- Na$_2$TlNbO$_4$ [I$\bar{4}$2m], -1% biaxial strain in the (110) plane: optB86b-vdW hole mass (harmonic mean over directions) 2.611 m_e
- ordered Hg$_{0.5}$Mg$_{0.5}$Se$_{0.5}$Te$_{0.5}$ [Pmn2$_1$]: DFT-PBEsol hole mass (harmonic mean over directions) 0.399 m_e, shear modulus (Hill average) 13.85 GPa, Young's modulus (Hill average) 37.50 GPa, Poisson's ratio (Hill average) 0.354, longitudinal speed of sound in a polycrystal 3.222 km/s
- Cu$_2$CdSiS$_2$Se$_2$ [C2]: DFT (LDA) hole mass (harmonic mean over directions) 0.301 m_e
- LiIn$_5$S$_4$Se$_4$ [P$\bar{4}$2m], +2% uniaxial strain along [110], other dimensions held: DFT-r2SCAN (remark: doubtful) hole mass (harmonic mean over directions) 0.571 m_e